Calculated properties

Within DFT-r2SCAN, an O atom (bonded to 1 In and 2 Ga; 3.47 Å from the defect) at interstitial H (charge -1; as a hydroxyl; nearest metals Ga at 2.6 Å, Ga at 2.6 Å, Ga at 2.8 Å, Ga at 3.4 Å and Zn at 3.4 Å) in amorphous oxide with a metal composition of In:Ga:Zn = 2:3:1 (remark: not checked against measurements; a learned potential made the glass; it may ionize in a larger cell; metals trap two of the electrons, and in HSE06 such forms are almost never as stable as charge +1; without the cell's charged background, about 0.2 eV higher per unit of positive charge; with the core hole its sign may differ) is found to have an initial-state O 1s core-level shift (CLS) from the mean O binding energy in the defect-free film of 0.15 eV and an O 1s binding energy shift without final-state effects, relative to the same atom in the absence of the defect of -0.02 eV.
A zirconium-on-aluminum substitution (Zr_Al) in wurtzite aluminum nitride (#186) (charge -1, spin 1, about C3v symmetry, nucleus: Al with 4 N at 1.86 to 1.93 Å, 2.84 Å from the atom with the most spin, mean of 3 alike) was studied in DD-PBE0 on HSE06 geometries, where its ²⁷Al C_Q equals 1.49 MHz and its net spin within the atom's Voronoi cell equals 0.071 electrons.
Within HSE06 on r²SCAN+rVV10 geometries, a bilayer of GaSe-type GaInSe2 (Se-Ga-In-Se from the bottom) on GaSe-type GaInSe2 (Se-In-Ga-Se from the bottom) in AbbA CbbC stacking (sites lettered from the bottom, anions in capitals) (remark: not checked against measurements) is found to have a calculated energy band gap of 1.9 eV.
Within DFT-r2SCAN, an O atom (bonded to 2 Ga and 2 Zn; to 2 Ga and 1 Zn without the defect; 2.41 Å from the defect) at an O vacancy with one H 2.5 Å away (charge -1; as H on metal; the missing O was bonded to 1 Ga and 3 Zn; the metals nearest to the vacant site are Ga at 1.6 Å, Zn at 1.6 Å, Zn at 1.7 Å, Zn at 2.5 Å and Ga at 3.2 Å) in a-GaZnO (Ga:Zn = 1:5) (remark: not checked against measurements; a learned potential made the glass; metals trap two of the electrons, and in HSE06 such forms are almost never as stable as charge +1; without the cell's charged background, about 0.2 eV higher per unit of positive charge; with the core hole its sign may differ) is found to have an initial-state O 1s core-level shift (CLS) from the mean O binding energy in the defect-free film of 0.01 eV and an O 1s binding energy shift without final-state effects, relative to the same atom in the absence of the defect of 0.10 eV.
Within r²SCAN+rVV10//rev-vdW-DF2, N2O* → NO* + N* on Ru(0001) already carrying 5.9 × 10¹⁴ Cl adatoms/cm² (cell cross-section 1.02 nm^2) (remark: not checked against measurements) is found to have a ΔE of reaction with adsorbates at infinite separation of -2.01 eV.
The ligand transfer F* + Hhfac → hfac* + HF, which hands hfac to a top Al atom (originally bonded to 2 O and 2 F) on fluorinated α-Al2O3 (0001) surface with an F coverage of 10.2 nm⁻² (1.37 nm^2 surface supercell) was studied in r²SCAN+rVV10 (remark: this method missed its lab check on barriers; a more strongly bound state lies off this path; the starting site has a lower form), where its overall barrier including desorption (largest rise from any state to a later one) equals 0.69 eV.
a tetragonal PbZr0.5Ti0.5O3(001) thin film (space group P4mm) with vanadium (001) top and bottom electrodes shorted together (17 cation planes thick, ending in (Zr,Ti)O2, ordered alloy, bcc V strained to fit the film, abrupt single-domain model) was studied in r²SCAN+rVV10 (remark: not checked against measurements; the electrode is strained by up to 5.3%; carriers spilled into the film in r2SCAN+rVV10, so barriers and fields reflect a pinned band edge, not the interface), where its out-of-plane electric field in the film (negative when opposite to the polarization) equals -0.7 MV/cm.
the cleavage of the Ge–Si bond by aqueous NH2O⁻ in the GeH(SiH3)(OH)-SiH3 cluster model of SiGe (plus 3 explicit H2O, etchant conc. 1 M, proceeding associatively on a path other than the lowest found) was studied in PBE0-D3(BJ)/SMD//B3LYP-D4 (remark: this method missed its lab check; rough, as a constrained structure stands in for a saddle; ωB97M-V's barriers for Ge and SiGe are far above those from measured etch rates), where its overall free-energy barrier ΔG‡ (25 °C, largest climb from the reactants or any earlier minimum) equals 90.9 kJ mol⁻¹.
Within RPBE, diffusion of the pair of substitutional Al and a vacancy on Si sites in bulk C54 TiSi2 (remark: not checked against measurements) is found to have an activation barrier for migration of 0.71 eV.
A C atom (bonded to H, 2 C and Ru; one of 7 alike) of intact adsorbed Ru(EtCp)2 on ZrO2(-111) (monoclinic, clean surface) (adsorbate coverage of 0.75 per nm²) was studied in PBEsol ΔSCF on r²SCAN+rVV10 geometries (remark: not checked against measurements), where its core-level C 1s binding-energy shift (relative to C bonded to H, 2 C and Ru in gaseous Ru(EtCp)2, a mean over 7 such atoms) equals 0.12 eV.
The reaction Al(hfac)* + F* + Hhfac(g) → Al(hfac)2* + HF(g) at a top Al atom (originally bonded to 6 F) on sixfold-coordinated site on the α-AlF3 (01-12) surface (1.92 nm^2 surface supercell) was studied in RPBE//r²SCAN+rVV10 (remark: not checked against measurements; a state may be metastable), where its ΔE of ligand uptake equals 1.93 eV.
Within DFT-HSE06, the phosphorus–magnesium complex (P_Si–Mg_Si) in beta-silicon nitride (charge 0, spin 1/2, about C1 symmetry, nucleus: Mg with 4 N at 1.92 to 2.00 Å, part of the defect, 2.0 Å from the atom with the most spin) (remark: the isotropic part lacks core polarization) is found to have an isotropic hyperfine constant a(²⁵Mg) of 2.89 MHz and an axial component b of the ²⁵Mg hyperfine tensor (A_∥ = A_iso + 2b) of -0.18 MHz.
Within HSE06 on r²SCAN geometries, a Ga atom (bonded to 4 O; 3.29 Å from the defect) at interstitial H (charge +1; as a hydroxyl; nearest metals Ga at 2.4 Å, In at 2.6 Å, Ga at 2.7 Å, Zn at 2.9 Å and Ga at 3.2 Å) in amorphous oxide with a metal composition of In:Ga:Zn = 1:3:2 (remark: such values missed their lab check; a learned potential made the glass) is found to have a C_Q (e²qQ/h) of ⁷¹Ga of 13.9 MHz.
Within HSE06 on r²SCAN geometries, a Zn atom (bonded to 4 O; 1.88 Å from the defect) at an O vacancy (charge +2; the missing O was bonded to 1 In and 3 Zn; nearest metals Zn at 1.9 Å, Zn at 2.3 Å, Zn at 2.4 Å, In at 2.5 Å and In at 3.3 Å) in a-InZnO (In:Zn = 2:1) (remark: such values missed their lab check; a learned potential made the glass) is found to have a zinc-67 quadrupolar coupling C_Q of 22.9 MHz.
the gas-phase oxygen transfer Ir(hfac)(CO) + N2O → IrO(hfac)(CO) + N2 (hfac: hexafluoroacetylacetonate) was studied in r²SCAN-D4//ωB97X-D3(BJ) (remark: the same calculation in ωB97M-V missed its lab check on activation energies; strong spin-orbit coupling is left out; a far lower saddle may exist), where its activation enthalpy at 298 K relative to the separated reactants on the triplet surface equals 64.2 kJ mol⁻¹.
One impact of a neutral 50 eV Ar atom on F-bearing amorphous SiO2, rearranged (incident at 30° from the normal, on a line that passes 1.22 Å from F at the top and 0.88 Å from O 3.1 Å below the top, slab at 0 K, at the moment of the greatest force on the projectile) was studied in r²SCAN molecular dynamics (remark: one trajectory, not a mean; a learned potential made the glass), where its net force on the projectile equals 34.4 eV/Å, its r_NN(projectile–Si) equals 1.65 Å, its projectile position along the inward surface normal, with the highest host atom as zero equals 1.67 Å and its projectile kinetic energy E_k equals 19.79 eV.